First-principles data

1. ZrHf3S8 (No. 166), point defect Cl_{S}, site 6c at 0 0 0.25, in the growth that favours it most: r2SCAN+rVV10 with HSE06 band edges midgap formation energy -0.38 eV
2. VCu2RbS4 (No. 40), point defect v_{S}, site 4b at 0.25 0.3 0.51, in the growth that favours it most: r2SCAN with HSE06 band edges (remark: further charges may be stable) midgap formation energy 1.95 eV
3. silver indium telluride (No. 122), point defect Mg_{In}, in the growth that favours it most: r2SCAN+rVV10 with HSE06 band edges midgap formation energy 0.26 eV
4. Zn2Sr2As3 (No. 12), point defect P_{As}, site 4i at 0.11 0 0.96, in the growth that favours it most: r2SCAN with HSE06 band edges midgap formation energy 0.05 eV
5. ScAgP2S6 (No. 163), point defect Se_{S}, in the growth that favours it most: r2SCAN+rVV10 with HSE06 band edges midgap formation energy 0.03 eV
6. GaCuLa2Se5 (No. 36), point defect Mg_{Ga}, in the growth that favours it most: r2SCAN+rVV10 with HSE06 band edges (remark: further charges may be stable) midgap formation energy 0.36 eV
7. ZnCd4Te5 (No. 160), point defect Te_{Zn}, in the growth that favours it most: r2SCAN+rVV10 with HSE06 band edges midgap formation energy 1.00 eV
8. 2H-WSe2 (P63/mmc), Sn on Se's site, in the growth that favours it most: r2SCAN+rVV10 with HSE06 band edges midgap formation energy 2.29 eV
9. haidingerite (CaHAsO4·H2O), point defect Ca_{i}, in the growth that favours it most: r2SCAN+rVV10 with HSE06 band edges (remark: further charges may be stable) midgap formation energy 1.29 eV
10. ScAgCaS3 (No. 11), point defect H_{i}, in the growth that favours it most: r2SCAN with HSE06 band edges midgap formation energy 1.30 eV
11. AlZn2O2N (No. 36), point defect V_{Al}, in equilibrium with the phases into which the crystal would decompose: r2SCAN with HSE06 band edges (remark: further charges may be stable) midgap formation energy 6.09 eV
12. hafnium oxysulfide (No. 198), point defect O_{i}, in the growth that favours it most: r2SCAN with HSE06 band edges midgap formation energy 2.93 eV